{"compound": "silicon", "system": "substitutional carbon impurity next to chlorine at an interstitial site (C_{Si}–Cl_{i}), total magnetic moment 0 μB for q = +1 and 1 μB for q = 0", "method": "r2SCAN + one-dimensional multiphonon theory with HSE06 coupling", "remark": "from an extrapolated curve; near or past the s-wave limit, so it only shows fast capture; such values missed their lab check badly, and real capture can be far faster", "σ_n (direct multiphonon, 300 K, q = +1) [cm²]": 7.6e-13}
{"compound": "amorphous In-Ga-Zn oxide (In:Ga:Zn = 1:1:2)", "system": "O atom (bonded to 2 In, 1 Ga and 1 Zn; 2.91 Å from the defect) at an O vacancy (charge 0; the missing O was bonded to 1 Ga and 3 Zn; nearest metals Ga at 1.4 Å, Zn at 1.7 Å, Zn at 1.7 Å, Zn at 2.3 Å and Zn at 3.3 Å)", "method": "r²SCAN", "remark": "such values missed their lab check; a learned potential made the glass", "electric quadrupole coupling constant C_Q of the O-17 nucleus [MHz]": 2.43, "EFG asymmetry parameter η": 0.65}
{"compound": "amorphous ternary oxide containing gallium and zinc in a mole ratio of 1 to 1", "system": "O atom (neighbours Ga at 1.85 Å (which has 4 O), Ga at 1.87 Å (4 O), Zn at 2.00 Å (3 O), Zn at 2.43 Å (4 O); 3.48 Å from the defect) at an O vacancy (charge 0; the missing O was bonded to 2 Ga and 1 Zn; nearest metals Ga at 1.4 Å, Zn at 1.8 Å, Ga at 2.1 Å, Ga at 3.3 Å and Zn at 3.3 Å)", "method": "LAK with a full core hole on r2SCAN geometries", "remark": "such values missed their lab check; a learned potential made the glass", "O K-edge absorption onset shift relative to the same atom without the defect [eV]": -0.45, "shift of the intensity-weighted mean energy of the O K-edge absorption vs. the same atom with the defect absent [eV]": 0.19}
{"compound": "reaction TiCp2* + H* → Ti(Cp)* + CpH* on Si-terminated TiSi(210) (axes b < c < a)", "method": "harmonic transition-state theory on optB88-vdW//rev-vdW-DF2", "remark": "the same calculation in rev-vdW-DF2 missed its lab check on barriers; the path may rise further; only an estimate, as no saddle converged", "log10(k_rev/s⁻¹) at 300 °C, per site at unit coverages": 4.0}
{"compound": "4H-silicon carbide", "system": "sulfur atom occupying a carbon lattice site next to nitrogen at an interstitial site (S_{C}–N_{i}), polytype 4H, defect charge +1, C position with 4-fold Si coordination at 1.88-1.90 Å", "method": "r²SCAN", "remark": "such values missed their lab check", "defect-induced change in the 1s binding energy of one carbon atom 2.0 Å from the center of the defect (initial-state model, relative to the perfect crystal) [eV]": 0.68, "initial-state C 1s core-level binding-energy shift relative to the perfect crystal (single atom 2.6 Å from the defect center, lower value of the 2 inequivalent sites at that distance) [eV]": -0.34, "initial-state chemical shift of the carbon 1s binding energy, referenced to the perfect lattice, for the atom with the higher value of 2 distinct kinds lying 2.6 Å from the centre of the defect [eV]": 0.19, "defect-induced change in the 1s binding energy of one carbon atom 2.9 Å from the center of the defect (initial-state model, relative to the perfect crystal) [eV]": 0.68, "defect-induced change in the 1s binding energy of one carbon atom 3.1 Å from the center of the defect (initial-state model, relative to the perfect crystal) [eV]": 0.69, "defect-induced change in the 1s binding energy of one carbon atom 3.3 Å from the center of the defect (initial-state model, relative to the perfect crystal) [eV]": 0.39}
{"compound": "monoclinic gallium(III) oxide", "system": "niobium atom occupying a gallium lattice site (Nb_{Ga}), charge +1, spin 1/2, on the Ga site with 6 O at a mean 2.00 Å, about Cs symmetry, nucleus: Nb with 6 O at 1.97 to 2.14 Å, part of the defect and with the most spin", "method": "PBEsol on HSE06 geometries", "remark": "transition-metal guests' couplings missed their lab check; the orbital term is left out, and may be large", "axial part (A∥ − A_iso)/2 of the niobium-93 hyperfine tensor [MHz]": -95.1}
{"compound": "gallium(III) nitride", "system": "lithium atom occupying a gallium lattice site next to a sulfur atom occupying a nitrogen lattice site (Li_{Ga}–S_{N}), total magnetic moment 1 μB for q = 0 and 0 μB for q = -1", "method": "HISS", "remark": "this method missed its lab check", "(-/0) CTL above the VBM [eV]": 1.22, "(-/0) CTL below the CBM [eV]": 2.84}
{"compound": "CH3CH(CH3)NH2 on the θ-CuAl2(101) surface terminated by Al and Cu", "method": "r2SCAN+rVV10//rev-vdW-DF2", "remark": "the same calculation in rev-vdW-DF2 missed its lab check", "binding energy to the surface (negative if bound) [eV]": -1.36, "E_form (ref. CH4(g), NH3(g), H2(g)) [eV]": 0.98}
{"compound": "amorphous phase of In-Ga-Zn-O with 1:3:6 cation stoichiometry", "system": "O atom (bonded to 1 Ga and 2 Zn; 3.70 Å from the defect) at interstitial H (charge +1; as a hydroxyl; nearest metals Zn at 2.2 Å, Zn at 2.4 Å, Ga at 2.4 Å, In at 2.7 Å and Zn at 2.8 Å)", "method": "HSE06 on r2SCAN geometries", "remark": "such values missed their lab check; a learned potential made the glass", "electric quadrupole coupling constant C_Q of the O-17 nucleus [MHz]": 4.22}
{"compound": "gaseous Hf(OMe)3(OSiMe3)", "system": "name: trimethoxo(trimethylsiloxo)hafnium", "method": "B2GP-PLYP-D3(BJ)//ωB97X-D3(BJ)", "remark": "not checked against measurements", "vertical ionization energy [eV]": 9.61, "adiabatic IP [eV]": 8.76}
{"compound": "hafnium orthosilicate", "space_group": "#141", "system": "argon at an interstitial site (Ar_{i})", "method": "r²SCAN", "d_min(Ar–O), q = 0 [Å]": 2.30, "d_min(Ar–O), q = -2 [Å]": 2.36}
{"compound": "α-cristobalite SiO2(101) with 4.9 Q³ silanols/nm²", "system": "Ta atom (in a molecule with no bond to the surface; bonded to 5 N) of intact adsorbed Ta(NMe2)5, 0.61 nm⁻² coverage", "method": "r2SCAN+rVV10", "remark": "at best metastable, as a reacted form is lower", "shortest Ta–N bond [Å]": 1.96, "maximum bond distance r_max(Ta–N) [Å]": 2.10, "height relative to the topmost heavy atom of the surface before adsorption [Å]": 3.5}
{"compound": "gallium(III) arsenide", "system": "cobalt at an interstitial site (Co_{i}), charge +1, spin 1, about Td symmetry, nucleus: Ga with 4 As at 2.45 to 2.46 Å, 8.39 Å from the atom with the most spin, mean of 24 alike", "method": "HSE06", "remark": "the isotropic part lacks core polarization", "gallium-69 hyperfine parameter along the principal axis of weakest coupling [MHz]": 0.96, "intermediate-magnitude principal value of the ⁶⁹Ga hyperfine tensor [MHz]": 1.01, "largest-magnitude principal value of the ⁶⁹Ga hyperfine tensor [MHz]": 1.18}
{"compound": "sandwich of m-phase HfO2(010) between tungsten (110) slabs (oxygen content raised by 5.6 atoms per nm²)", "system": "interstitial H (1.3 Å outside the electrode's outer plane; nearest its centre are H at 0.0 Å, W at 1.9 Å and W at 1.9 Å) in a stack", "method": "PBEsol on r2SCAN geometries", "remark": "atoms' shifts narrowly missed their lab check; one small model of the interface", "initial-state O 1s binding energy shift due to the defect, for a single atom 3.5 Å from the defect centre [eV]": 0.03, "initial-state W 4f binding energy shift due to the defect, for a single atom 3.6 Å from the defect centre [eV]": 0.02, "initial-state O 1s binding energy shift due to the defect, for a single atom 3.6 Å from the defect centre [eV]": 0.05, "initial-state O 1s binding energy shift due to the defect, for a single atom 3.7 Å from the defect centre [eV]": 0.02}
{"compound": "gas-phase oxidative addition CuCp + SiH2Cl2 → Cu(SiH2Cl)CpCl", "method": "transition-state theory with Eckart tunneling on r2SCAN-D4//ωB97X-D3(BJ)", "remark": "the same calculation in ωB97M-V missed its lab check on rates; overstated, as the saddle lies below the reactants; may be far slower at low pressure", "common logarithm of the high-pressure limiting rate coefficient in cm³ molecule⁻¹ s⁻¹ at 100 °C": -9.5, "common logarithm of the high-pressure limiting rate coefficient in cm³ molecule⁻¹ s⁻¹ at 200 °C": -9.5, "common logarithm of the high-pressure limiting rate coefficient in cm³ molecule⁻¹ s⁻¹ at 300 °C": -9.4, "common logarithm of the high-pressure limiting rate coefficient in cm³ molecule⁻¹ s⁻¹ at 400 °C": -9.4}
{"compound": "(100) LiF surface", "system": "ligand transfer F* + Hhfac → hfac* + HF, which hands hfac to a top Li atom (originally bonded to 5 F), lateral cell area of 1.18 nm²", "method": "HSE06-D3(BJ)//r2SCAN+rVV10", "remark": "not checked against measurements; the product has a lower form", "E_rxn, isolated reactants to isolated products [eV]": 0.98}
{"compound": "amorphous phase of In-Ga-Zn-O with 2:1:2 cation stoichiometry", "system": "Zn atom (bonded to 4 O and 1 H; to 5 O without the defect; 1.86 Å from the defect) at an O vacancy holding one H (charge +1; as H on metal; the missing O was bonded to 2 Ga and 1 Zn; nearest metals Ga at 1.7 Å, Zn at 2.1 Å, Ga at 2.8 Å, Zn at 2.9 Å and In at 3.4 Å)", "method": "LAK on r2SCAN geometries", "remark": "such values missed their lab check; a learned potential made the glass; includes a lasting rearrangement of the glass", "⁶⁷Zn quadrupolar coupling constant C_Q [MHz]": 12.5}
{"compound": "amorphous ternary oxide containing gallium and zinc in a mole ratio of 1 to 5", "system": "O atom (neighbours Zn at 1.92 Å (which has 4 O), Zn at 1.92 Å (3 O), Zn at 1.99 Å (4 O), Zn at 2.08 Å (4 O)), quenched sample no. 5, free of defects", "method": "LAK ΔSCF on r2SCAN geometries", "remark": "not checked against measurements; a learned potential made the glass", "O 1s core-level shift (CLS) from the mean O binding energy in the pristine film [eV]": -0.51}
{"compound": "amorphous In-Ga oxide (In:Ga = 1:1)", "system": "O atom (neighbours Ga at 1.87 Å (which has 5 O), Ga at 1.91 Å (5 O), In at 2.25 Å (6 O)), defect-free, quenched sample 6, 1 eV broadening, energy scale calibrated to ZnO's measured peak", "method": "r2SCAN with a full core hole", "remark": "not checked against measurements; a learned potential made the glass", "O K-edge absorption cross section at the 1st of 4 peaks [Mb]": 0.86, "O K-edge XAS intensity at the top of peak 2 of 4 (as a cross section) [Mb]": 0.97, "O K-edge XANES peak cross-section (peak 3 of 4) [Mb]": 0.94, "O K-edge absorption cross section at the 4th of 4 peaks [Mb]": 0.35}
{"compound": "Cl-terminated m-HfO2(-111) (9.2 Cl nm⁻²)", "system": "ligand transfer Cl* + HCOOH → HCOO* + HCl, which hands HCOO to a top Hf atom (originally bonded to 4 O and 3 Cl), lateral cell area of 1.31 nm²", "method": "r2SCAN+rVV10", "remark": "not checked against measurements; a far lower form of the product probably exists; includes the strain of a crowded layer; the product has a lower form", "E_rxn, isolated reactants to isolated products [eV]": 0.21}
{"compound": "magnesia", "system": "boron atom occupying a magnesium lattice site next to a boron atom occupying a magnesium lattice site (B_{Mg}–B_{Mg}), charge 0, atom: B with 3 O at 1.49 to 1.62 Å, 1 B at 1.61 Å and 3 Mg at 2.47 to 2.51 Å, part of the defect", "method": "r²SCAN", "remark": "leaves out electrons in basins with no nucleus", "ground-state Bader charge of B [e]": 1.73}
{"compound": "diffusion of the Si vacancy along the coincidence interface of Si-terminated CoSi2(111) with Ta-terminated WC-type TaN(0001)", "system": "matched at 7:12 surface cells, rotated by 10.9°, TaN strained by -2.2% and -2.2%", "method": "GGA-PBEsol", "remark": "the same calculation in r2SCAN missed its lab check; an idealized interface; may depend on the cell's width", "E_seg relative to the same defect in bulk CoSi2 (negative = bound) [eV]": -1.57}
{"compound": "hydroxylated α-Al2O3(0001), with 15.3 bridging OH per nm²", "system": "reaction O-WCl4* + H2O → O-WCl3(OH)* + HCl (co-reactant's ligand exchange; following O-H* + WCl5 → O-WCl4* + HCl; the grafted W is bonded to one O of the surface), 1.37 nm² cell", "method": "transition-state theory on HSE06-D3(BJ)//r2SCAN+rVV10", "remark": "r2SCAN+rVV10 missed its lab check on barriers", "log₁₀ of the first-order rate constant for reaction from the adsorbed state, in s⁻¹, at 300 °C": 5.0, "log₁₀ of the first-order rate constant for reaction from the adsorbed state, in s⁻¹, at 400 °C": 6.1}
{"compound": "pristine Mo(110)", "system": "C atom (in C14H20HfO; bonded to 3 H and Hf, and to 2 Mo of the surface) of reacted Hf(MeCp)2Me(OMe) (rearranged), 0.65 nm⁻² coverage", "method": "r2SCAN+rVV10", "remark": "other products may be lower", "shortest C–H bond [Å]": 1.09, "maximum bond distance r_max(C–H) [Å]": 1.15, "C-Hf bond distance [Å]": 2.84, "distance from C to the nearest surface Mo atom [Å]": 2.36, "longest C–Mo(surf) bond length [Å]": 2.39, "height relative to the topmost heavy atom of the surface before adsorption [Å]": 2.1}
{"compound": "Si2Cl6* → SiCl2SiCl3* + Cl* over Si-terminated CoSi2(111) in the presence of 3.6 CO per nm²", "system": "simulation cell of 1.12 nm² in the surface plane", "method": "harmonic transition-state theory on rev-vdW-DF2", "remark": "this method missed its lab check on clean surfaces' barriers; may be too fast, as any rise to the separated fragments isn't counted", "log10 of the forward rate constant in s⁻¹ at 200 °C": -0.6, "log10 of the forward rate constant in s⁻¹ at 300 °C": 1.7, "log10 of the forward rate constant in s⁻¹ at 400 °C": 3.3, "base-10 logarithm of the reaction probability per incident gas molecule at 300 °C, if not blocked by the layer": -10.3}
{"compound": "substitutional nitrogen impurity (N_O) in an amorphous oxide of Ga and Zn in the atomic ratio 2:1", "system": "O site with bonds to Ga (1.80, 1.84 Å) and Zn (2.13 Å) before defect formation, ε_F at the CBM, μ = ½E(N2) and ½E(O2)", "method": "HSE06", "remark": "a learned potential made the glass; not checked against measurements, and a related check on crystals missed; one site in one model", "defect formation energy E^f[X^q] for q = +1 [eV]": 5.71, "defect formation energy E^f[X^q] for q = -1 [eV]": 2.99}
{"compound": "Ge dangling bond (backed by two Si and one Ge) with added OH near the interface of SiO2 on relaxed Si0.5Ge0.5(001)", "system": "within Si0.5Ge0.5, 1.4 Å from interface no. 1", "method": "HSE06", "remark": "one site in one model; shallow levels aren't counted; a lower structure may be missing; its depth differs with its charge", "stable charge state across the Si0.5Ge0.5 band gap [e]": 0.00}
{"compound": "CoCl2(10-14) carrying one additional CoCl2 formula unit", "system": "ligand transfer Cl* + HCOOH → HCOO* + HCl, which hands HCOO to the added Co atom (originally bonded to 4 Cl), lateral cell area of 1.49 nm²", "method": "rev-vdW-DF2//r2SCAN+rVV10", "remark": "not checked against measurements", "adsorption energy before reaction (negative if bound) [eV]": -1.11, "E_rxn, isolated reactants to isolated products [eV]": 0.17, "energy of the adsorbed products relative to the separated reactants, before desorption [eV]": -0.06, "desorption energy (E_des) of the gas-phase product [eV]": 0.23, "reaction energy with the surface in its lowest-energy configuration found, separated reactants to separated products [eV]": -0.12}
{"compound": "Al4Sb3As", "space_group": "P-43m", "system": "B on As's site, an ordered alloy, with the pure elements as reservoirs", "method": "r2SCAN+rVV10 with HSE06 band edges", "remark": "not checked against measurements", "midgap formation energy [eV]": 3.08, "most stable charge state with the Fermi level at midgap [e]": -2}
{"compound": "aqueous etch step in which OH⁻ breaks the Si-O bond of the Al-silicate cluster SiF3-OAl(OH)2(H2O)", "system": "3 additional explicit water molecules, 1 M etchant, associative mechanism", "method": "B3LYP-D4/C-PCM", "remark": "this method missed its lab check; rough, as its top isn't a saddle; the metal has fewer neighbors than in many solids, so may react far more easily than its film; the metal may hold too few waters; forms with a further bridge, which can be much lower, were left out", "rise in G at 25 °C evaluated between the same two points as the ωB97M-V barrier [kJ mol⁻¹]": 37.3}
{"compound": "surface reaction CO2* → CO* + O* over Si-terminated Mo3Si(110) with a preadsorbed O density of 17.0 per nm²", "system": "simulation cell of 1.35 nm² in the surface plane", "method": "RPBE//rev-vdW-DF2", "remark": "the surface itself rearranges; the layer rearranges into a lower form than its reference; an adsorbed state may be short-lived; the layer has a lower arrangement that the search missed; counts from the reactant's rearranged layer; the top may be too high, as its layer is in a higher form than the reactant's; the search may have missed a lower arrangement of the layer; may include a further rebuilding of the surface", "transition-state energy relative to the adsorbed reactant [eV]": 2.25}
{"compound": "W-site-doped 2H-WSe2 (P63/mmc) with an atomic ratio Re/(W + Re) of 3.12% (5.0×10²⁰ cm⁻³)", "system": "bulk layered crystal, periodic neutral dopants, undoped r2SCAN+rVV10 lattice, site symmetry mm2, no SOC", "method": "r2SCAN on r2SCAN+rVV10 geometries", "remark": "not checked against measurements; another form is close in energy, and other methods may prefer it", "computed average position of the spin-majority impurity-derived gap band with respect to the valence band top [eV]": 0.85, "computed lower edge of the majority-spin in-gap impurity band relative to the VBM [eV]": 0.78, "computed in-gap impurity band (IB) upper edge for majority spin (VBM = 0) [eV]": 0.92, "filling fraction of the dopant-induced majority-spin band in the gap [%]": 99, "Re site-projected character of the majority-spin impurity band (IB) within the bandgap [%]": 31, "weight of the majority-spin in-gap impurity band on the neighbors of Re [%]": 13}